Simulation summary

According to r2SCAN+rVV10, a free-standing HfO$_{2}$ slab (parent phase: polar orthorhombic Pca21, orientation: (001), cation layers: 6) (c is the polar axis, NH on O sites at 1 per 26 Å² on each surface, faces assigned from the as-cleaved polarization) (remark: not checked against measurements) has a parent-crystal ΔE vs. bulk monoclinic (P21/c) of 44.8 meV per cation. At the HSE06 (relaxed in HSE06) level, interstitial H in non-crystalline Ga-Zn oxide of metal ratio Ga:Zn = 1:1 (Δμ = 0 relative to ½H$_{2}$, E$_{F}$ = CBM, sample 8 with 162 atoms) (remark: a learned potential made the glass; not checked against measurements) shows a formation energy E^f[X^q] of the lowest-energy site, q = +1 of -0.47 eV, an energy of formation at the most favourable site (charge -1, only the hydride included at -1) of 0.41 eV and a defect formation energy at the lowest-energy site (q = -1, OH beside two trapped electrons) of 0.58 eV.